First-principles data

Na3LiSn2O6 (space group C2/m) | r²SCAN shifted to the HSE06 gap | RI (λ = 589 nm, ⊥ ab plane): 1.78 | refractive index along the a axis at 589 nm: 1.81 | real part of the refractive index for E ∥ b at 589 nm: 1.82
Pd4S (space group P-42_1c) | r²SCAN | ε″ (interband, 3 eV): 13 | ε″ (interband, 5 eV): 7.3
Ag4S8Sb3 (space group R-3m) | r²SCAN | ⟨q_Bader⟩(Ag): 0.50 e | ⟨q_Bader⟩(Sb): 1.40 e | ⟨q_Bader⟩(S): -0.77 e
G-phase Fe16Nb6Si7 | r²SCAN | niobium 4d density of states at the Fermi energy per eV per niobium atom: 0.63 | iron 3d density of states at the Fermi energy per eV per iron atom: 0.68 | silicon 3p density of states at the Fermi energy per eV per silicon atom: 0.14
CuGaPtZn (space group F-43m) | r²SCAN | density of states at the Fermi energy: 0.27 per eV per atom
TiSnBi (space group Fddd) | r²SCAN | electronic density of states N(E_F) with SO coupling: 0.50 per eV per atom
DyCuSn (space group P63/mmc) | r²SCAN | ⟨q_Bader⟩(Dy): 1.56 e | ⟨q_Bader⟩(Cu): -0.53 e | ⟨q_Bader⟩(Sn): -1.02 e
Li3Tl (space group Fm-3m) | r²SCAN (remark: metallic, and in good metals electrons carry most of the heat) | Pugh's ratio B/G: 1.72 | longitudinal speed of sound: 2.96 km s⁻¹ | shear wave velocity: 1.69 km s⁻¹ | mean sound velocity v_m: 1.88 km s⁻¹ | Debye temperature θ_D: 213 K | theoretical minimum κ_L: 0.51 W m⁻¹ K⁻¹